Ga$_{2}$Te$_{3}$ (Imm2, orthorhombic), (110) face; DFT (r2SCAN); surface energy per unit area: 0.28 J/m²
Be$_{15}$SiB$_{2}$C$_{6}$ (Imm2, orthorhombic), (101) face; DFT (r2SCAN); surface energy per unit area: 1.43 J/m²
K$_{5}$Hf$_{3}$Ti$_{4}$Te$_{14}$ (P$\bar{3}$m1, trigonal), (0001) face; DFT (r2SCAN); surface energy per unit area: 0.04 J/m²
VAu$_{4}$ (I4/m, tetragonal), (121) face; DFT (r2SCAN); surface energy per unit area: 1.08 J/m²
SiB$_{12}$C$_{2}$ (Cm, monoclinic), (31$\bar{1}$) face; DFT (r2SCAN) (remark: may be polar); surface energy per unit area: 2.52 J/m²
Hf$_{4}$Ta$_{3}$ (P6/mmm, hexagonal), (11$\bar{2}$3) face; DFT (r2SCAN) (remark: perhaps lowered by a distortion); surface energy per unit area: 1.95 J/m²
CaMnBeP$_{2}$ (P$\bar{3}$m1, trigonal), (01$\bar{1}$3) face; DFT (r2SCAN); surface energy per unit area: 0.73 J/m²
NbVSe$_{6}$ (Pm, monoclinic), (201) face; r2SCAN+rVV10; surface energy per unit area: 0.24 J/m²
NdFeO$_{3}$ (Pnma, orthorhombic), (100) face; r2SCAN+U; surface energy per unit area: 1.42 J/m²
LiFeCr$_{4}$S$_{8}$ (F$\bar{4}$3m, cubic), (100) face; DFT (r2SCAN); surface energy per unit area: 0.61 J/m²
La$_{3}$BiS$_{3}$ (R3c, rhombohedral), (10$\bar{1}$0) face; r2SCAN+rVV10 (remark: may be polar); surface energy per unit area: 0.80 J/m²
Ba$_{7}$Tc$_{8}$O$_{24}$ (Pm$\bar{3}$m, cubic), (211) face; DFT (r2SCAN); surface energy per unit area: 1.44 J/m²
TiP$_{2}$S$_{6}$ (Fdd2, orthorhombic), (111) face; DFT (r2SCAN) (remark: may be polar); surface energy per unit area: 0.20 J/m²
AgNiFe$_{9}$F$_{30}$ (P$\bar{1}$, triclinic), (001) face; r2SCAN+U (remark: may be polar); surface energy per unit area: 0.58 J/m²
Sc$_{6}$Ir$_{16}$Si$_{7}$ (Fm$\bar{3}$m, cubic), (111) face; DFT (r2SCAN); surface energy per unit area: 1.92 J/m²
MnTa4C3 (P63/mmc), (10-10)-oriented surface; DFT (r2SCAN); surface energy per unit area: 2.42 J/m²
K3BiO4 (P2/c), (10-1) surface; DFT (r2SCAN); surface energy per unit area: 0.36 J/m²
Bi$_{2}$RuO$_{6}$ (P$\bar{1}$, triclinic), (211) face; DFT (r2SCAN); surface energy per unit area: 0.76 J/m²
CsCl-type SrTe (Pm$\bar{3}$m, cubic), (111) face; r2SCAN+rVV10; surface energy per unit area: 0.50 J/m²
BaSbTe$_{3}$ (P2$_{1}$/c, monoclinic), (010) face; DFT (r2SCAN); surface energy per unit area: 0.19 J/m²
VO (Pbcm, orthorhombic), (110) face; DFT (r2SCAN); surface energy per unit area: 1.70 J/m²
BiRu3O9 (P3c1), (10-10) surface; r2SCAN+rVV10; surface energy per unit area: 0.90 J/m²
Th$_{4}$ScCoPd$_{14}$ (C2/m, monoclinic), (001) face; DFT (r2SCAN); surface energy per unit area: 1.27 J/m²
Al2VO4 (P4122), (211) surface; r2SCAN+U (remark: may be polar); surface energy per unit area: 2.00 J/m²
CsK2LiGe2Si2 (Pnma), (101) surface; DFT (r2SCAN) (remark: perhaps lowered by a distortion); surface energy per unit area: 0.31 J/m²
alpha-BaCu$_{2}$S$_{2}$, (111) face; DFT (r2SCAN); surface energy per unit area: 0.60 J/m²
GeTe (Cmcm, orthorhombic), (110) face; r2SCAN+rVV10; surface energy per unit area: 0.29 J/m²
L12 VPt$_{3}$, (211) face; DFT (LDA); surface energy per unit area: 2.51 J/m²
Ca$_{2}$Mn$_{2}$C$_{3}$ (C2/m, monoclinic), (001) face; DFT (r2SCAN); surface energy per unit area: 0.87 J/m²
ReB2-type MnB$_{2}$, (11$\bar{2}$2) face; DFT (r2SCAN); surface energy per unit area: 2.42 J/m²
CaSn$_{2}$O$_{4}$ (Imma, orthorhombic), (001) face; DFT (r2SCAN); surface energy per unit area: 0.77 J/m²
Cs$_{2}$MnCl$_{6}$ (Fm$\bar{3}$m, cubic), (331) face; r2SCAN+U+rVV10; surface energy per unit area: 0.21 J/m²